amorphous indium gallium zinc oxide with an atomic ratio of In:Ga:Zn = 2:1:1, Ga atom (bonded to 4 O; 3.75 Å from the defect) (the higher in coupling of 2 such) at an O vacancy holding one H (charge -1; as H on metal; the missing O was bonded to 2 In and 1 Ga; nearest metals In at 2.0 Å, In at 2.1 Å, Ga at 2.1 Å, Zn at 2.7 Å and Zn at 3.2 Å) | HSE06 on r²SCAN geometries (remark: such values missed their lab check; a learned potential made the glass; it may ionize in a larger cell; metals trap two of the electrons, and in HSE06 such forms are almost never as stable as charge +1) | quadrupole coupling C_Q of ⁷¹Ga 23.4 MHz
amorphous In-Ga oxide (In:Ga = 1:5), Ga atom (bonded to 4 O at 1.81 to 1.88 Å) (the higher in coupling of 2 such), defect-free, quenched sample 8 | HSE06 on r²SCAN geometries (remark: such values missed their lab check; a learned potential made the glass) | quadrupole coupling C_Q of ⁷¹Ga 17.8 MHz
a-GaZnO (Ga:Zn = 2:1), Ga atom (bonded to 5 O; 3.86 Å from the defect) at interstitial H (charge -1; as H on metal; nearest metals Zn at 1.7 Å, Ga at 1.7 Å, Ga at 3.2 Å, Ga at 3.3 Å and Ga at 3.4 Å) | r2SCAN meta-GGA (remark: such values missed their lab check; a learned potential made the glass; usually not the lowest form at this charge; includes a lasting rearrangement of the glass) | quadrupole coupling C_Q of ⁷¹Ga -11.8 MHz | field-gradient asymmetry η 0.75
amorphous indium gallium zinc oxide with an atomic ratio of In:Ga:Zn = 1:4:1, Ga atom (bonded to 5 O at 1.88 to 2.08 Å), quenched structure 3, no defects | r2SCAN meta-GGA (remark: such values missed their lab check; a learned potential made the glass) | quadrupole coupling C_Q of ⁷¹Ga 12.9 MHz | field-gradient asymmetry η 0.51
amorphous indium gallium zinc oxide with an atomic ratio of In:Ga:Zn = 3:2:1, Ga atom (bonded to 4 O at 1.81 to 1.87 Å) (the higher in coupling of 2 such), quenched structure 5, no defects | HSE06 on r²SCAN geometries (remark: such values missed their lab check; a learned potential made the glass) | quadrupole coupling C_Q of ⁷¹Ga 13.6 MHz
a-GaZnO (Ga:Zn = 1:2), Ga atom (bonded to 4 O; 3.85 Å from the defect) at an O vacancy holding one H (charge -1; as H on metal; the missing O was bonded to 1 Ga and 2 Zn; nearest metals Zn at 1.4 Å, Ga at 1.6 Å, Zn at 2.3 Å, Zn at 3.2 Å and Zn at 3.3 Å) | HSE06 on r²SCAN geometries (remark: such values missed their lab check; a learned potential made the glass; metals trap two of the electrons, and in HSE06 such forms are almost never as stable as charge +1) | quadrupole coupling C_Q of ⁷¹Ga -11.4 MHz
amorphous indium gallium zinc oxide with an atomic ratio of In:Ga:Zn = 1:2:1, Ga atom (bonded to 5 O; 2.44 Å from the defect) at an O vacancy (charge +2; the missing O was bonded to 1 In and 2 Ga; nearest metals In at 2.4 Å, Ga at 2.4 Å, Zn at 2.7 Å, Zn at 2.8 Å and Zn at 3.0 Å) | HSE06 on r²SCAN geometries (remark: such values missed their lab check; a learned potential made the glass) | quadrupole coupling C_Q of ⁷¹Ga -39.1 MHz
a-GaZnO (Ga:Zn = 1:5), Ga atom (bonded to 4 O; 2.98 Å from the defect) (the higher in coupling of 2 such) at interstitial H (charge -1; as H on metal; nearest metals Zn at 1.6 Å, Zn at 1.7 Å, Zn at 2.7 Å, Zn at 2.9 Å and Zn at 3.0 Å) | r2SCAN meta-GGA (remark: such values missed their lab check; a learned potential made the glass; usually not the lowest form at this charge; includes a lasting rearrangement of the glass) | quadrupole coupling C_Q of ⁷¹Ga 11.4 MHz | field-gradient asymmetry η 0.84
amorphous Ga-Zn oxide (Ga:Zn = 5:1), Ga atom (bonded to 4 O; 2.97 Å from the defect) at an O vacancy with one H 4.0 Å away (charge +1; as H on metal; the missing O was bonded to 3 Ga; the metals nearest to the vacant site are Ga at 1.7 Å, Ga at 2.1 Å, Ga at 2.4 Å, Ga at 3.0 Å and Ga at 3.4 Å) | r2SCAN meta-GGA (remark: such values missed their lab check; a learned potential made the glass; includes a lasting rearrangement of the glass) | quadrupole coupling C_Q of ⁷¹Ga 40.8 MHz | field-gradient asymmetry η 0.34
a-InGaO (In:Ga = 1:2), Ga atom (bonded to 4 O at 1.84 to 1.90 Å), quenched structure 6, no defects | r2SCAN meta-GGA (remark: such values missed their lab check; a learned potential made the glass) | quadrupole coupling C_Q of ⁷¹Ga 12.8 MHz | field-gradient asymmetry η 0.79
a-InGaO (In:Ga = 3:1), Ga atom (bonded to 4 O at 1.80 to 1.93 Å), quenched structure 5, no defects | r2SCAN meta-GGA (remark: such values missed their lab check; a learned potential made the glass) | quadrupole coupling C_Q of ⁷¹Ga 24.1 MHz | field-gradient asymmetry η 0.25
amorphous indium gallium zinc oxide with an atomic ratio of In:Ga:Zn = 1:1:2, Ga atom (bonded to 4 O at 1.82 to 1.85 Å), quenched structure 8, no defects | r2SCAN meta-GGA (remark: such values missed their lab check; a learned potential made the glass) | quadrupole coupling C_Q of ⁷¹Ga -8.7 MHz | field-gradient asymmetry η 0.68
non-crystalline Ga2O3, Ga atom (bonded to 5 O at 1.86 to 2.02 Å), quenched structure 6, no defects | r2SCAN meta-GGA (remark: such values missed their lab check; a learned potential made the glass) | quadrupole coupling C_Q of ⁷¹Ga -11.8 MHz | field-gradient asymmetry η 0.72
amorphous In-Ga-Zn oxide (In:Ga:Zn = 2:1:2), Ga atom (bonded to 4 O; 2.92 Å from the defect) at interstitial H (charge -1; as H on metal; nearest metals Zn at 1.6 Å, Ga at 2.9 Å, In at 3.0 Å, Zn at 3.0 Å and In at 3.5 Å) | r2SCAN meta-GGA (remark: such values missed their lab check; a learned potential made the glass; usually not the lowest form at this charge; the sign means little, as η is near 1) | quadrupole coupling C_Q of ⁷¹Ga -20.3 MHz | field-gradient asymmetry η 0.92
a-InGaZnO4 (low density, 5.53 g/cc), Ga atom (bonded to 5 O; 2.59 Å from the defect) at two interstitial H from a split H2 (charge 0; as one H on metal and a hydroxyl; the metals nearest to either H are Zn at 1.6 Å, Ga at 2.4 Å, Zn at 2.5 Å, Ga at 2.6 Å and Zn at 2.7 Å) | r2SCAN meta-GGA (remark: such values missed their lab check; a learned potential made the glass; the sign means little, as η is near 1) | quadrupole coupling C_Q of ⁷¹Ga 15.5 MHz | field-gradient asymmetry η 0.93
amorphous In-Ga oxide (In:Ga = 1:1), Ga atom (bonded to 4 O; 3.76 Å from the defect) at interstitial H (charge +1; as a hydroxyl; nearest metals Ga at 2.4 Å, Ga at 2.4 Å, In at 2.8 Å, In at 2.9 Å and Ga at 3.0 Å) | LAK on r²SCAN geometries (remark: such values missed their lab check; a learned potential made the glass; includes a lasting rearrangement of the glass) | quadrupole coupling C_Q of ⁷¹Ga 17.7 MHz
amorphous In-Ga-Zn oxide (In:Ga:Zn = 1:3:6), Ga atom (bonded to 5 O at 1.85 to 2.03 Å), defect-free, quenched sample 5 | HSE06 on r²SCAN geometries (remark: such values missed their lab check; a learned potential made the glass) | quadrupole coupling C_Q of ⁷¹Ga 15.7 MHz
amorphous In-Ga-Zn oxide (In:Ga:Zn = 5:1:6), Ga atom (bonded to 5 O; to 4 O without the defect; 3.31 Å from the defect) at an O vacancy (charge +2; the missing O was bonded to 2 In and 2 Zn; nearest metals Zn at 2.2 Å, In at 2.2 Å, Zn at 2.6 Å, In at 2.6 Å and Ga at 3.3 Å) | HSE06 on r²SCAN geometries (remark: such values missed their lab check; a learned potential made the glass) | quadrupole coupling C_Q of ⁷¹Ga -13.7 MHz
amorphous In-Ga-Zn oxide (In:Ga:Zn = 2:3:1), Ga atom (bonded to 4 O; 2.53 Å from the defect) at interstitial H (charge -1; as H on metal; nearest metals Ga at 1.5 Å, Ga at 2.5 Å, Ga at 2.7 Å, In at 2.9 Å and In at 3.2 Å) | r2SCAN meta-GGA (remark: such values missed their lab check; a learned potential made the glass; usually not the lowest form at this charge) | quadrupole coupling C_Q of ⁷¹Ga -22.3 MHz | field-gradient asymmetry η 0.52
amorphous In-Ga oxide (In:Ga = 2:1), Ga atom (bonded to 6 O; 3.11 Å from the defect) at interstitial H (charge -1; as H on metal; nearest metals Ga at 1.8 Å, In at 1.9 Å, Ga at 2.5 Å, Ga at 2.9 Å and Ga at 3.1 Å) | LAK on r²SCAN geometries (remark: such values missed their lab check; a learned potential made the glass; usually not the lowest form at this charge) | quadrupole coupling C_Q of ⁷¹Ga -20.8 MHz
amorphous indium gallium zinc oxide with an atomic ratio of In:Ga:Zn = 4:1:1, Ga atom (bonded to 4 O; to 5 O without the defect; 3.75 Å from the defect) at interstitial H (charge -1; as H on metal; nearest metals In at 1.8 Å, In at 2.1 Å, Zn at 3.0 Å, In at 3.1 Å and In at 3.4 Å) | LAK on r²SCAN geometries (remark: such values missed their lab check; a learned potential made the glass; usually not the lowest form at this charge) | quadrupole coupling C_Q of ⁷¹Ga 22.6 MHz
amorphous In-Ga-Zn oxide (In:Ga:Zn = 4:2:3), Ga atom (bonded to 4 O; 3.40 Å from the defect) at an O vacancy (charge 0; the missing O was bonded to 2 In and 2 Zn; nearest metals Zn at 1.8 Å, In at 1.9 Å, Zn at 2.1 Å, In at 2.4 Å and Ga at 3.4 Å) | HSE06 on r²SCAN geometries (remark: such values missed their lab check; a learned potential made the glass) | quadrupole coupling C_Q of ⁷¹Ga 15.8 MHz
a-GaZnO (Ga:Zn = 1:1), Ga atom (bonded to 4 O; 3.66 Å from the defect) at an O vacancy holding one H (charge -1; as H on metal; the missing O was bonded to 2 Ga and 1 Zn; nearest metals Zn at 1.7 Å, Ga at 1.9 Å, Zn at 2.5 Å, Zn at 3.0 Å and Ga at 3.1 Å) | r2SCAN meta-GGA (remark: such values missed their lab check; a learned potential made the glass; metals trap two of the electrons; includes a lasting rearrangement of the glass; the sign means little, as η is near 1) | quadrupole coupling C_Q of ⁷¹Ga -19.6 MHz | field-gradient asymmetry η 0.91
amorphous indium gallium zinc oxide with an atomic ratio of In:Ga:Zn = 3:1:1, Ga atom (neighbours O at 1.83, 1.84, 1.92 and 2.01 Å; H at 1.79 Å; nearest metal Ga at 2.99 Å; 1.79 Å from the defect) at an O vacancy with one H 2.1 Å away (charge -1; as H on metal; the missing O was bonded to 1 In and 3 Zn; the metals nearest to the vacant site are Zn at 1.6 Å, Zn at 1.9 Å, In at 2.0 Å, Zn at 2.7 Å and Zn at 3.3 Å) | HSE06 on r²SCAN geometries (remark: such values missed their lab check; a learned potential made the glass; it may ionize in a larger cell; metals trap two of the electrons, and in HSE06 such forms are almost never as stable as charge +1) | quadrupole coupling C_Q of ⁷¹Ga -26.8 MHz | field-gradient asymmetry η 0.11